{"formula": "regular Si-Si bond with an added N atom near the SiO₂/Si₀.₅Ge₀.₅(001) interface, Si₀.₅Ge₀.₅ strained to Si", "case": "1.6 Å into the Si0.5Ge0.5 from interface 1", "xc": "HISS", "remark": "one site in one model; one charge is only metastable; the defect moves or rebonds away from this site; its rebonding leaves an atom further out short of a bond; the same calculation in HSE06 missed its lab check", "thermodynamic charge transition level ε(+1/0) referenced to the Si₀.₅Ge₀.₅ valence band maximum [eV]": 1.00}
{"formula": "amorphous Ga-Zn-O with Ga:Zn = 1:2", "case": "Ga atom (bonded to 4 O; to 5 O without the defect; 2.51 Å from the defect) at an O vacancy (charge +2; the missing O was bonded to 2 Ga and 2 Zn; nearest metals Zn at 2.1 Å, Ga at 2.5 Å, Ga at 2.6 Å, Ga at 2.6 Å and Zn at 2.7 Å)", "xc": "DFT-r2SCAN", "remark": "such values missed their lab check; a learned potential made the glass", "nuclear quadrupole coupling constant C_Q of ⁷¹Ga [MHz]": -13.4, "EFG asymmetry parameter η": 0.26}